Calculated properties

Q: What does HSE06 give for Fr2PdF6 (Fm-3m)?
A: The computed E_g is 4.58 eV.